First-principles data

PBEsol+SOC predicts that UCuP2 in I4/mmm (+3% biaxial strain in the (001) plane) (remark: doubtful) has a calculated band gap of 0.0 eV.

PBEsol+SOC predicts that PbCuPt2O6 in Cmmm has a calculated band gap of 0.0 eV.